First-principles data

[HSE06] La2Y2PtCu3 (space group Pmm2, no. 25), Pmm2-type order, 25% pairs of dissimilar atoms (remark: doubtful: it includes the strain energy of another functional's geometry): E − E(Pmm2 order, 75% unlike pairs) = 2.004 meV per atom